Calculated properties

compound & symmetry & case & functional & result & experiment \\
\hline
MgMo₂O₄ (magnesium molybdenum oxide) & Fd-3m & - & r2SCAN+U & m_net per magnetic atom (spins free to rotate) 0.00 μB & - \\
MgAu2SnS4 & P-42m & - & r2SCAN meta-GGA & formation energy per atom -0.47 eV atom⁻¹ & - \\
VCoB₃ (vanadium cobalt boride) & Cmcm & (1 3 1) surface, nonmagnetic calculation & r2SCAN meta-GGA & E_surf 2.46 J/m² & - \\
ε-SnAg₃ & Pmmn & - & r2SCAN meta-GGA & theoretical density 9.76 g/cm³; energy relative to the most stable decomposition products 19 meV/atom; E_coh per atom 2.95 eV atom⁻¹; electronic density of states at the Fermi level N(EF) 0.26 per eV per atom & density = 9.93 g/cm³ (Cu3Ti type (oP8)) \\
HfZr2Rh3 & P-3m1 & (11-20) surface & DFT (PBEsol) & WF 3.97 eV & - \\
ordered Mg₀.₅Cd₀.₅Te & P-4m2 & light: lamp, lifetime: 1, gap: G0W0, bands: semilocal & AMSET (on r2SCAN's bands) & electron mobility in the cell 250.2 cm² V⁻¹ s⁻¹; μp in the cell 25.2 cm² V⁻¹ s⁻¹ & - \\
Mg2Ni2H5 & P4/mmm & - & r2SCAN meta-GGA & formation energy per atom -0.21 eV atom⁻¹ & - \\
cobalt borate phosphate (Co₃(BO₃)(PO₄)) & Cm & - & r2SCAN+U & net magnetization 0.00 Bohr magnetons per atom & - \\
SnVO₂ (tin vanadium oxide) & C2/m & - & HSE06 hybrid DFT & calculated Eg 0.00 eV & - \\
In₃AsP₂ & Cc & - & r2SCAN+rVV10 & shear modulus μ 32 GPa; E-modulus 83 GPa & - \\
hexagonal yttrium oxysulphide & P-3m1 & - & r2SCAN meta-GGA & shear modulus μ 71 GPa; E-modulus 179 GPa & - \\
BaNiZn₂ intermetallic & Cmcm & - & r2SCAN meta-GGA & theoretical density 6.30 g/cm³; energy relative to the most stable decomposition products 9 meV/atom; E_coh per atom 2.62 eV atom⁻¹; electronic density of states at the Fermi level N(EF) 0.53 per eV per atom & - \\